Calculated properties

We ran LAK on r2SCAN geometries on an In atom (bonded to 5 O; to 6 O without the defect; 2.36 Å from the defect) at an O vacancy (charge 0; the missing O was bonded to 2 In and 2 Zn; nearest metals In at 1.3 Å, Zn at 2.1 Å, In at 2.4 Å, Zn at 3.1 Å and Zn at 3.1 Å) in a-In–Ga–Zn–O with cation ratio In:Ga:Zn = 2:1:3 (remark: such values missed their lab check, which had only other elements; a learned potential made the glass) and found that its QCC C_Q for In-115 is 147 MHz. When Ir on Al's site in wurtzite AlN (P63mc) (charge -2, spin 1, about C3v symmetry, nucleus: N with 4 Al at 1.87 to 1.92 Å, 3.44 Å from the atom with the most spin, mean of 6 alike) is calculated with HSE06 hybrid DFT, the net p-electron spin within the atom's projector augmented-wave sphere is 0.004 electrons. We ran rev-vdW-DF2//r2SCAN+rVV10 on initially bare Rh(100), after adsorbing 13.9 N per nm² (1.15 nm² cell) (remark: a rebuilt layer, which a real surface needn't reach; r2SCAN+rVV10 missed its lab check on level shifts; r2SCAN+rVV10's magnetism here may be an artefact) and found that its E_vac − EF is 5.62 eV and its work function change relative to the unmodified surface is 0.24 eV. We ran HSE06 at r2SCAN's lattice on an O_P center in zinc-blende GaP (F-43m, No. 216) (Cs-symmetric defect, net charge -1) and found that its ⟨d(O–Ga)⟩ (defect O, 2 neighbors, 64-site cell, 1 k-point) is 1.913 Å. We ran RPBE//r2SCAN+rVV10 on the etch step (*Si)2(*SiI)SiI + H2O(g) → (*Si)2(*SiI)Si(OH) + HI(g) (H2O replacing I) on silicon (100) surface in the 2×1 reconstruction with one iodine atom at each end of every dimer (lateral cell size: 1.18 nm²) (remark: not checked against measurements; includes the strain of a crowded layer) and found that its ΔE_ads prior to reaction (< 0 when bound) is 0.05 eV, its reaction energy from separated reactants to separated products is -0.40 eV, its reaction energy ΔEr (free reactants to adsorbed products, desorption excluded) is -0.36 eV and its desorption energy E_des of the volatile product is -0.04 eV. When a Sb_S center in cubic Zn4SeS3 (P-43m, No. 215) (alloy with ordered site occupancies) is calculated with DD-RSH-CAM (remark: this charge state isn't settled), the minimum Sb–Zn interatomic distance in charge state 0 is 2.54 Å, the off-center distance of the Sb dopant, charge state 0 is 0.07 Å, the minimum Sb–Zn interatomic distance in charge state -1 is 2.51 Å and the off-center distance of the Sb dopant, charge state -1 is 0.01 Å. We ran rev-vdW-DF2 + harmonic transition-state theory on outward oxygen transport at the (111)-oriented platinum surface (surface coverage of 10.6 O atoms per nm², 5 per supercell, most weakly adsorbed atom going from its most favorable site no deeper than 2.15 Å to its most favorable surface site, the rest left on the surface) (remark: not checked against measurements; the layer reconstructs the surface, and other reconstructions may be lower) and found that its common logarithm of the first-order rate constant (s⁻¹) at 200 °C is 3.4, its common logarithm of the first-order rate constant (s⁻¹) at 300 °C is 5.1 and its common logarithm of the first-order rate constant (s⁻¹) at 400 °C is 6.3. When the etch step *TiCl2 + HF(g) → *TiCl2-F + H (on 1 O), where F is shared with Ti (HF splitting its H-F bond) on chlorinated rutile TiO2(110), with 2.6 terminal Cl and 2.6 bridging Cl per nm² (at a site where one Ti atom starts bonded to O at 1.83, O at 1.84, O at 1.96, O at 2.01, Cl at 2.47, Cl at 2.50 Å, 1.15 nm² cell) is calculated with r2SCAN+rVV10 (remark: includes the strain of a crowded layer; sensitive to the slab's thickness), the zero-point energy correction to the pre-reaction adsorption energy is 0.06 eV. We ran PBEsol on r2SCAN geometries on interstitial W in a-SiCN:H with 39 at.% H (mean of per-cell minimum-energy sites) (remark: not checked against measurements; the glass is a bond-switching model) and found that its (+1/0) level relative to the valence band maximum is 0.61 eV. When a vacancy of C next to interstitial H in 4H-SiC (P63mc) (on the quasi-cubic site of C, net spin 1 μB at charge +2 and 0 μB at charge +1, in a metastable form at charge +2) is calculated with DD-r2SCAN (remark: one charge is never the lowest (negative U); such values missed their lab check), the Franck–Condon shift dFC in charge state +2, from the geometry of charge state +1 is 0.86 eV, the Huang-Rhys parameter for charge state +2, from the relaxed geometry of charge state +1 is 19, the effective phonon energy at charge +2, +2/+1 configuration coordinate is 41 meV, the Franck–Condon shift dFC in charge state +1, from the geometry of charge state +2 is 0.84 eV, the Huang-Rhys parameter for charge state +1, from the relaxed geometry of charge state +2 is 18 and the effective phonon energy at charge +1, +2/+1 configuration coordinate is 44 meV. When Ar on Ta's site at the 1/2⟨111⟩ 71° mixed dislocation in cubic Ta (Im-3m, No. 229) (b = 1/2⟨111⟩, line direction ⟨111⟩, slip plane (110), defect spacing of 8.5 Å along the line) is calculated with r2SCAN on PBEsol geometries (remark: this method missed its lab check), the defect–dislocation binding energy, positive for attraction is 1.06 eV. When Ga_i-B_Ga in wurtzite GaN (P6_3mc, No. 186) (charge 0, spin 1/2, about Cs symmetry, nucleus: N with 1 B at 1.32 Å and 2 Ga at 1.88 Å, with the most spin) is calculated with HSE06 hybrid DFT, the ¹⁴N isotropic hyperfine coupling constant is 15.2 MHz, the ¹⁴N dipolar HFCC A_dip (A∥ = A_iso + 2A_dip) is 17.5 MHz, the atomic spin population (Voronoi partitioning) is 0.321 electrons, the net s-electron spin within the atom's projector augmented-wave sphere is 0.009 electrons and the net p-electron spin within the atom's projector augmented-wave sphere is 0.222 electrons. When an O atom (bonded to 3 Ga; 3.12 Å from the defect) at interstitial H (charge -1; as a hydroxyl; nearest metals Ga at 2.3 Å, Ga at 2.4 Å, Ga at 2.6 Å, Ga at 2.7 Å and Zn at 3.1 Å) in amorphous ternary oxide containing gallium and zinc in a mole ratio of 5 to 1 is calculated with r2SCAN meta-GGA (remark: not checked against measurements; a learned potential made the glass; metals trap two of the electrons; without the cell's charged background, about 0.2 eV higher per unit of positive charge; with the core hole its sign may differ), the initial-state O 1s core-level shift (CLS) from the mean O binding energy in the defect-free film is 0.85 eV and the initial-state O 1s core-level binding energy shift relative to the same atom in the defect-free structure is -0.23 eV. When interstitial H near the interface of HfO2 on Ge(001) (5.3 Å into the Ge from interface 2, the lower (001) face of Ge against HfO2, bonded to 2 Ge at charge +1, bonded to 1 Ge at charge -1) is calculated with HISS (remark: one site in one model; shallow levels aren't counted; its depth differs with its charge), the q(EF = E_VBM), Ge is 1 e and the equilibrium defect charge for the Fermi level at EC of Ge is -1 e. When an O atom (bonded to 3 In and 1 Zn; 3.69 Å from the defect) at an O vacancy with one H 3.6 Å away (charge -1; as H on metal; the missing O was bonded to 2 In and 1 Zn; the metals nearest to the vacant site are In at 1.6 Å, In at 2.1 Å, In at 2.2 Å, Zn at 2.6 Å and Zn at 3.1 Å) in a-In–Ga–Zn–O with cation ratio In:Ga:Zn = 3:1:1 is calculated with r2SCAN meta-GGA (remark: not checked against measurements; a learned potential made the glass; it may ionize in a larger cell; metals trap two of the electrons, and in HSE06 such forms are almost never as stable as charge +1; without the cell's charged background, about 0.2 eV higher per unit of positive charge; with the core hole its sign may differ), the initial-state O 1s core-level shift (CLS) from the mean O binding energy in the defect-free film is -0.28 eV and the initial-state O 1s core-level binding energy shift relative to the same atom in the defect-free structure is 0.14 eV. We ran r2SCAN-D4//ωB97X-D3(BJ) on the gas-phase abstraction Cu(hfac)(vtms) + OH → Cu(Si(CH2)(CH3)2(CHCH2))(hfac) + H2O (hfac: hexafluoroacetylacetonate, vtms: vinyltrimethylsilane, SiC5H12) (remark: the same calculation in ωB97M-V missed its lab check on activation energies) and found that its activation enthalpy ΔH‡ at 298 K for the doublet pathway from isolated reactants is -44.2 kJ/mol.